Computed values

compound & space group & case & theory & vacuum work function [eV] \\
\hline
Ca$_{4}$S$_{3}$ & R$\bar{3}$m & (10$\bar{1}$1) surface plane, 10.2 Å thick layer & GGA-PBEsol & 3.72 \\